Simulation summary

crystal	space group	method	remark	optical absorption edge at 1 μm⁻¹ (direct transitions only) [eV]	calculated absorption onset relative to the band gap [eV]	optical absorption edge at 10 μm⁻¹ (direct transitions only) [eV]	coefficient of direct absorption for 589 nm light [per μm]	ideal solar cell efficiency for a 0.5 μm thick absorber with direct absorption only [%]
aluminium monoxycarbide (Al2CO)	#122	r²SCAN shifted to the HSE06 gap	-	3.34	0.50	4.33	0.00	1.6
Cs2LiGaCl6	#164	r²SCAN+rVV10 shifted to the HSE06 gap	-	5.21	0.30	5.63	0.00	0.0
RbPbPrBr6	P-31c	r²SCAN+rVV10 shifted to the HSE06 gap	4f levels left out	4.94	0.01	4.94	0.00	0.0
Pr5Si2O8(SeO3)3F	#2	r²SCAN shifted to the HSE06 gap	4f levels left out	5.67	0.09	6.24	0.00	0.0
Na5OI2Br	Immm	r²SCAN+rVV10 shifted to the HSE06 gap	-	3.66	0.11	5.57	0.00	0.7
Tl2Mg(SO4)2·6H2O	P21/c	r²SCAN shifted to the HSE06 gap	-	6.29	0.19	6.62	0.00	0.0
LuBi3O6	R-3	r²SCAN shifted to the HSE06 gap	-	3.58	0.13	4.01	0.00	0.9
trichloromethane (CHCl3)	#62	r²SCAN+rVV10 shifted to the HSE06 gap	-	6.50	0.28	6.89	0.00	0.0
Zn2SiO5	Imm2	r²SCAN shifted to the HSE06 gap	-	4.64	0.24	6.26	0.00	0.0
KCaCrF6	#163	r²SCAN+U shifted to the HSE06 gap	-	6.11	0.05	8.78	0.00	0.0
BaLaBr5	#15	r²SCAN+rVV10 shifted to the HSE06 gap	-	4.64	0.20	4.98	0.00	0.0
Cu2NiTeO6	#24	r²SCAN+U shifted to the HSE06 gap	-	3.06	0.01	3.26	0.00	3.9
C12H10N4O6	C2/c	r²SCAN+rVV10 shifted to the HSE06 gap	-	2.88	0.01	2.98	0.00	5.9
Sr2CePaO6	P21/c	r²SCAN shifted to the HSE06 gap	-	2.98	0.00	3.04	0.00	2.6
KSr2GaO4	#63	r²SCAN shifted to the HSE06 gap	-	4.17	0.31	5.21	0.00	0.0
LaBiV2O8	#119	r²SCAN shifted to the HSE06 gap+SOC	-	4.42	0.22	4.45	0.00	0.0